Calculated properties

Formula & System & Theory & Remark & Result \\
\hline
amorphous InGaZnO4 bearing 6.9 OH groups per square nanometer & Cl atom (bonded to Ta; Cl-Ta 2.35 Å) of intact adsorbed TaCl5, surface coverage 0.86 nm⁻² & HSE06 ΔSCF on r²SCAN+rVV10 geometries & not checked against measurements; one small patch, and a learned potential made the glass; the surface is metastable, as it has a lower form; at best metastable, as a reacted form is lower; a bond of the surface opens & Cl 2p3/2 XPS chemical shift with respect to the Cl atom of gas-phase TaCl5 that is bound to Ta and lies 2.27 Å from its non-hydrogen neighbour -3.24 eV \\
V_O defect in amorphous In-Zn oxide, In/Zn = 1/3 & sample average, EF set to the CBM, μ = ½E(O2) & HSE06 (relaxed in HSE06) & a learned potential made the glass; not checked against measurements & ΔEf(min) + ΔEm(long-range) for charge state +2 3.10 eV \\
Sn-doped polar orthorhombic HfO2 (Pca2₁) with Sn on 12.5% of cation sites & stress-free, one Hf28Sn4O64 SQS, homogeneous ferroelectric reversal, oxygen shifting across the cation planes via the Pbcm phase & r²SCAN+rVV10 & - & mean anion shift relative to the cation sublattice 0.715 Å; path-averaged effective charge of an anion -2.06 e \\
I loss from SiH2I2* to give SiH2I* and I* on the Si-terminated (111) facet of CoSi2 already carrying 16.1 Si adatoms per nm² & lateral cell area: 1.12 nm² & rev-vdW-DF2 & this method missed its lab check on clean surfaces' barriers & activation barrier relative to the adsorbed reactant 0.40 eV; reverse activation energy relative to the separately adsorbed products 1.48 eV; TS energy vs. gas-phase reactant -0.12 eV; TS energy shift, covered minus clean surface, gas-referenced 0.07 eV \\
gaseous RuBr3⁺ & triplet, cation of: ruthenium tribromide & ωB97X-D3(BJ) & a ground state's spin is unsure & Ru–Br distance (center to ligand) 2.231 Å; θ_Br-Ru-Br 113 deg \\
low-cristobalite SiO2 (101) facet terminated by single silanols at 4.9/nm² & Cl atom (in ClH2OSi; bonded to Si) of the adsorbed product of the step O-SiHCl2* + H2O → O-SiHCl(OH)* + HCl (earlier: SiHCl3 binds at O-H and loses Cl as HCl), surface coverage 0.61 nm⁻² & r²SCAN ΔSCF on r²SCAN+rVV10 geometries & its lab check passed, but had no case like this; the product may have lower forms & Cl 2p3/2 core ionization energy (relative to the vacuum level of the surface with no adsorbate, calibrated using one experimental peak) 205.77 eV \\
an isolated pair of neutral Sr and I atoms & lowest electronic state found, spin-unrestricted & scalar-relativistic r²SCAN & - & total spin squared ⟨S²⟩ at an interatomic distance of 1.4 Å 3.76; total spin squared ⟨S²⟩ at an interatomic distance of 1.5 Å 1.15; total spin squared ⟨S²⟩ at an interatomic distance of 1.6 Å 0.75; total spin squared ⟨S²⟩ at an interatomic distance of 1.8 Å 0.75; total spin squared ⟨S²⟩ at an interatomic distance of 2 Å 0.75; total spin squared ⟨S²⟩ at an interatomic distance of 2.2 Å 0.75 \\
hydroxylated monoclinic ZrO2(-111), with 4.5 bridging OH per nm² & reaction O-Zr(NEtMe)3* + H2O → O-Zr(NEtMe)2(OH)* + HNEtMe (co-reactant's ligand exchange; following O-H* + Zr(NEtMe)4 → O-Zr(NEtMe)3* + HNEtMe; the grafted Zr is bonded to two O of the surface), 1.33 nm² cell & r²SCAN+rVV10 & - & ZPE contribution to the surface reaction barrier Ea, referenced to the adsorbed reactant -0.10 eV; ZPE contribution to the saddle-point energy relative to the separated reactants 0.03 eV; zero-point vibrational contribution to ΔE_ads in the pre-reaction state 0.13 eV; zero-point vibrational contribution to the energy of reaction, from isolated reactants to isolated products 0.06 eV \\